Calculated properties

When AgCs5O2Te [P4/mmm] is calculated with DFT (r2SCAN), the a is 5.969 Å, the lattice constant c is 9.908 Å, the volumetric mass density is 4.384 g/cm^3, the average nearest-neighbor distance ⟨dNN⟩ is 2.773 Å and the mean bond length at the Cs site for 2-fold coordination is 2.989 Å.